First-principles data

According to r2SCAN, MnCo2Zn4 (R-3m) (remark: doubtful: the cells may differ in a second way, such as a distortion that only some of them made, so their differences needn't come from the stated change) has a lowest q = 0 optical phonon frequency ν_opt (minus sign if imaginary) of 109.5 cm⁻¹.
According to LDA, L12 GeNi₃ has a lowest q = 0 optical phonon frequency ν_opt (minus sign if imaginary) of 181.2 cm⁻¹.
At the HSE06 level, RbNiSbF6 (P3) shows a lowest q = 0 optical phonon frequency ν_opt (minus sign if imaginary) of 72.85 cm⁻¹.
According to PET-MAD-S 1.6 (machine-learned potential), LaCuSe2 (R-3m) has a lowest q = 0 optical phonon frequency ν_opt (minus sign if imaginary) of 46.32 cm⁻¹.